Computed values

Crystal & System & Method & Remark & Result \\
\hline
interstitial O near the interface of SiO2 on the polar faces of Al0.25Ga0.75N & 0.3 Å into the amorphous SiO2 from interface 2, the N face, (000-1), of Al0.25Ga0.75N against SiO2, bonded to 1 Ga + 1 O + 1 Si at charge +2, bonded to 1 Ga + 1 Si at charge -2 & r2SCAN meta-GGA & one site in one model; a metastable level in HSE06; the defect moves or rebonds away from this site; its depth differs with its charge; the same calculation in HSE06 missed its lab check & thermodynamic charge-state transition energy (0/-1) from the valence band top of Al₀.₂₅Ga₀.₇₅N 2.44 eV \\
N dangling bond (backed by two Si) with added F near the interface of Si₃N₄ on the polar faces of Al₀.₂₅Ga₀.₇₅N & interface 1, a-Si₃N₄ on the metal face of Al₀.₂₅Ga₀.₇₅N(0001), 3.3 Å into the Si₃N₄ & HSE06 hybrid DFT & one site in one model; a lower structure may be missing; the passivant doesn't stay bonded at the defect; the defect moves or rebonds away from this site; a nearby site is lower; a lower state of another sort isn't counted; this method missed its lab check & thermodynamic charge-state transition energy (0/-1) from the valence band top of Al₀.₂₅Ga₀.₇₅N 1.44 eV \\
near-interface O vacancy in Al₂O₃/Al₀.₂₅Ga₀.₇₅N(0001) & depth 0.8 Å in the amorphous Al₂O₃ from interface 1 (Ga-polar (0001) Al₀.₂₅Ga₀.₇₅N/a-Al₂O₃), site with 2 Al and 1 Ga neighbours & HSE06 hybrid DFT & one site in one model; a lower structure may be missing; this method missed its lab check & thermodynamic charge-state transition energy (+2/0) from the valence band top of Al₀.₂₅Ga₀.₇₅N 2.16 eV; trap level (+2/0) below E_C of Al₀.₂₅Ga₀.₇₅N 1.55 eV; E(+2/0) − E_V, with E_V of amorphous Al₂O₃ 2.46 eV; E_C − E_t (+2/0, a-Al₂O₃) 2.98 eV \\